When SrRh(BO3)2 (R-3) is calculated with r²SCAN, the magnetic moment per atom is 0.10 μ_B/atom.
When GaCr3S6 (P3m1) is calculated with r²SCAN, the magnetic moment per atom is 0.15 μ_B/atom.
We ran r²SCAN on titanium vanadium nitride (Ti2V2N3) (C2/m) and found that its magnetic moment per atom is 0.09 μ_B/atom.
We ran r2SCAN+U on copper chromium oxide (Cu5Cr2O10) (P-1) and found that its magnetic moment per atom is 0.00 μ_B/atom.
When Ba2FeScO5 (P21/m) is calculated with r2SCAN+U, the magnetic moment per atom is 0.00 μ_B/atom.
We ran r2SCAN+rVV10 on CuS6Br2 (P-1) and found that its magnetic moment per atom is 0.00 μ_B/atom.
We ran r²SCAN on Nb2FeRuAs2 (Pm) and found that its magnetic moment per atom is 0.00 μ_B/atom.
When CaRh2Cu4 intermetallic (I4/mmm) is calculated with r²SCAN, the magnetic moment per atom is 0.16 μ_B/atom.
When potassium silver neptunium oxide (K4AgNp3O12) (Im-3m) is calculated with r²SCAN, the magnetic moment per atom is 0.00 μ_B/atom.
We ran r²SCAN on molybdenum manganese nitride (MoMn3N) (Pm-3m) and found that its magnetic moment per atom is 0.00 μ_B/atom.
We ran r2SCAN+U on CoV(PO4)2 (P21/m) and found that its magnetic moment per atom is 0.00 μ_B/atom.
When Y2FeNi9 intermetallic (Cmmm) is calculated with r²SCAN, the magnetic moment per atom is 0.51 μ_B/atom.
When nickel platinum selenide (NiPt2Se4) (Fd-3m) is calculated with r²SCAN, the magnetic moment per atom is 0.00 μ_B/atom.
We ran r²SCAN on Sc12ZrAl3 (P4/mmm) and found that its magnetic moment per atom is 0.14 μ_B/atom.
We ran r²SCAN on ZrMnAl intermetallic (Amm2) and found that its magnetic moment per atom is 0.38 μ_B/atom.
We ran r²SCAN on iron cobalt zinc nitride (Fe2CoZnN) (P4/mmm) and found that its magnetic moment per atom is 1.19 μ_B/atom.
When SrLa14Mg intermetallic (P4/mmm) is calculated with r²SCAN, the magnetic moment per atom is 0.03 μ_B/atom.
When calcium-ferrite-type CaCr2O4 is calculated with r2SCAN+U, the magnetic moment per atom is 0.00 μ_B/atom.
When MnSn(PO4)2 (P21/m) is calculated with r2SCAN+U, the magnetic moment per atom is 0.00 μ_B/atom.
When potassium cobalt rhodium selenide (KCoRhSe3) (P21/m) is calculated with r²SCAN, the magnetic moment per atom is 0.00 μ_B/atom.
When cesium uranium neptunium sulfide (Cs3U3NpS8) (R-3m) is calculated with r2SCAN+rVV10, the magnetic moment per atom is 0.80 μ_B/atom.
When KMn(CN)3 (P21/c) is calculated with r²SCAN, the magnetic moment per atom is 0.25 μ_B/atom.
When AgMnOS (P4/nmm) is calculated with r²SCAN, the magnetic moment per atom is 0.00 μ_B/atom.
When yttrium nickel telluride (Y12Ni6Te) (Im-3) is calculated with r²SCAN, the magnetic moment per atom is 0.00 μ_B/atom.
We ran r²SCAN on CuP2S6 (C2/c) and found that its magnetic moment per atom is 0.00 μ_B/atom.
When Rb3Np2O5F2 (Cmmm) is calculated with r2SCAN+U, the magnetic moment per atom is 0.00 μ_B/atom.
When cesium calcium plutonium oxide (Cs2CaPu3O12) (P-1) is calculated with r2SCAN+U, the magnetic moment per atom is 0.11 μ_B/atom.
We ran r²SCAN on Mn3Pd3Au2 intermetallic (Cmmm) and found that its magnetic moment per atom is 0.63 μ_B/atom.
When Sr3Ga2 intermetallic (P4/mbm) is calculated with r²SCAN, the magnetic moment per atom is 0.08 μ_B/atom.
We ran r²SCAN on manganese protactinium selenide (Mn3PaSe6) (R3) and found that its magnetic moment per atom is 1.40 μ_B/atom.
When Li6MnFe(CO3)2(PO4)2 (Pm) is calculated with r2SCAN+U, the magnetic moment per atom is 0.00 μ_B/atom.
When SrCoGa2 (Cmcm) is calculated with r²SCAN, the magnetic moment per atom is 0.00 μ_B/atom.